PBEsol predicts that silicon dioxide (space group C2/m, no. 12) has a volumetric mass density of 3.656 g/cc, a mean nearest-neighbour (NN) spacing of 1.689 Å, a unit-cell parameter a of 10.59 Å, a unit-cell parameter b of 3.464 Å, a c lattice constant of 6.173 Å and a β angle of the conventional unit cell of 105.5 °. In the lab, SiO2 (hexagonal) shows a density of 2650 kg/m³, or 2.65 g/cm³ (298 K).
PBEsol gives GaAlNP (space group Pmm2, no. 25) (-1% biaxial strain in the (001) plane) an energy difference ΔE with respect to the unstrained lattice of 1.714 meV atom⁻¹ and an average in-plane stress (σ<sub>xx</sub> + σ<sub>yy</sub>)/2 (tensile > 0) of -1.738 GPa.